DFT results

- Hf2NiS (space group P63/mmc): DFT (r2SCAN) bulk elastic modulus 134 GPa